compound	space group	case	functional	remark	result
Na2B3C3	P-62m	-	PBEsol with the coupling to phonons	-	Sommerfeld coefficient 8.97 mJ/(mol K²)
LaY3I2Cl2O12	P21212	element: I	a learned potential, harmonic, on a structure that the potential relaxed and DFT didn't	-	wavenumber of the lowest-lying q = 0 optical phonon computed with an ML potential (negative for an unstable mode) 45 cm-1; highest Γ-point phonon frequency without LO-TO splitting (machine-learning potential) 784 cm-1; MLIP-predicted frequency of the softest cell-doubling mode (negative for an unstable mode) 27 cm-1; most negative phonon frequency (MLIP, 0 if no imaginary modes) 0 cm-1; phonon ω_max (MLIP) 825 cm-1; mean phonon frequency ⟨ω⟩ (MLIP) 359 cm-1
Na13Mg4(CO3)8Cl5	F23	-	r2SCAN	-	calculated band gap 5.18 eV
La2ZnO4	I4/mmm	-	HSE06	-	atomic volume 13.8 A^3/atom
Li2PtSn	F-43m	-	PBEsol	-	formation energy per atom -0.65 eV/atom
TaO(PO4)	Imm2	-	r2SCAN	without LO-TO splitting	top zone-centre optical mode 1106 cm-1
Mg2Pt2Al	I4/mmm	wavelength: 633, thickness: 10	r2SCAN	-	minimum principal-axis plasma energy ħω_p,min 4.38 eV; intermediate-to-maximum principal plasma frequency ratio 1; optical reflectance for 633 nm light 58 %; LSPR quality factor −ε′/ε″ (λ = 633 nm) 0.32; perceptual lightness L* 81; redness (a*) -3
CaPtBe	P213	-	r2SCAN	-	atomic volume 19.0 A^3/atom